DFT results

InGaAl3As5 (space group Imm2, orthorhombic); PBEsol (remark: doubtful); static dielectric constant 13.4
InAl4P5 (space group Imm2, orthorhombic); r2SCAN; static dielectric constant 10.1
Mg2Zn2S3Se (space group Pm, monoclinic), uniaxially strained by +1.6% along [010], zero transverse strain; r2SCAN; static dielectric constant 7.8
CaCuTeF (space group P4/nmm, tetragonal); PBEsol; static dielectric constant 15.8
Na2CdO2 (space group I4/mmm, tetragonal); PBEsol; static dielectric constant 7.4
Th4N4Cl3F (space group Cm); PBEsol; static dielectric constant 11.9
AuPbCl3 (space group Pm, monoclinic), keeping the AgPbCl3 lattice; PBEsol; static dielectric constant 9.4
Ca3PbF8 (space group Pm-3m), +1.6% biaxial strain in the (001) plane, other dimensions held; r2SCAN; static dielectric constant 11.4
NaCd2AlSe3S (space group Cm, monoclinic); r2SCAN; static dielectric constant 8.4
SrBr3 (space group P-1, triclinic); PBEsol; static dielectric constant 11.5
InGaAl3N5 (space group R3m, rhombohedral); PBEsol (remark: doubtful); static dielectric constant 9.8
MgZn3STeSe2 (space group Pmm2, orthorhombic); r2SCAN; static dielectric constant 9.1
Rb2CaCl2I2 (space group I4/mmm, tetragonal), external pressure of 1.5 GPa; r2SCAN; static dielectric constant 6.1
scheelite-type ScVO4 (space group I41/a); r2SCAN; static dielectric constant 21.8
MgCd3SSe3 (space group R3m); PBEsol (remark: doubtful); static dielectric constant 9.8
PbF3 (space group Fm-3m, cubic); PBEsol; static dielectric constant 8.4
Rb2CaMgF6 (space group Fm-3m, cubic); r²SCAN+D3(BJ); static dielectric constant 6.8
BAl3P3As (space group P3m1); r²SCAN+D3(BJ) (remark: doubtful); static dielectric constant 10.0
CsRbGa2S4 (space group C2, monoclinic); PBEsol; static dielectric constant 10.1
HfTi2SnC4 (space group P3m1, trigonal); PBEsol (remark: doubtful); static dielectric constant 29.7
BaHgO2 (space group P63/mmc); r²SCAN+D3(BJ)-ATM; static dielectric constant 7.8
Ra2MgF6 (space group I4/mmm, tetragonal); r2SCAN; static dielectric constant 11.3
KLiPtF6 (space group P312, trigonal); r2SCAN; static dielectric constant 4.4
KLaTi2O6 (space group C2/m); PBEsol; static dielectric constant 18.0
RbScGeCl6 (space group P312, trigonal); BLYP; static dielectric constant 14.2
MgLu2GeO6 (space group R3), -1.2% biaxial strain in the (0001) plane; r2SCAN; static dielectric constant 12.8
HfO2 (space group Pca21), +1.2% shear strain between [100] and [010]; PBEsol; static dielectric constant 22.3; vs experimental value: HfO2 (orthorhombic ferroelectric, Pca21): static permittivity 30 (approximate value, polycrystalline film)
rock-salt ZnO (space group Fm-3m), -0.5% uniaxial strain along [111]; PBEsol+D4; static dielectric constant 24.8; vs experimental value: unstrained ZnO (wurtzite, P63mc): static permittivity 8.5 (298 K)
SrGa2O4 (space group P21, monoclinic); r2SCAN; static dielectric constant 9.5; vs experimental value: SrGa2O4 (phase not stated): static permittivity 9.2 (ceramic, at microwave frequency, sintered at 1275 C)
SrPdO3 (space group C2/m, monoclinic); r2SCAN; static dielectric constant 16.3
KIrS2 (space group P3m1, trigonal); PBEsol (remark: doubtful); static dielectric constant 10.5
BaAg2SiS4 (space group I-42m, tetragonal); PBEsol; static dielectric constant 11.0